DFT (PBE) gives trigonal HfSiC<sub>2</sub> (P3m1, #156) (+0.75% [1-100]/[0001] shear strain) (remark: doubtful) an ε<sub>∞</sub> (isotropic average) of 11.30 and a n<sub>∞</sub> (orientational average) of 3.362.
Measurements on GaN (F-43m) find an electronic permittivity of 5.35 (zinc blende, single crystal, 300 K) and a refractive index of 2.3 (zincblende, at 1550 nm). DFT (PBEsol) predicts that zinc-blende GaN (F-43m) has an ε<sub>∞</sub> (isotropic average) of 5.995, a n<sub>∞</sub> (orientational average) of 2.449 and a double refraction (n<sub>e</sub> − n<sub>o</sub>) of 0.000.